| crystal | space group | functional | V/N [Å3/atom] |
|---|---|---|---|
| Ni$_{6}$GeTe$_{2}$ | I4mm | r2SCAN | 14.4 |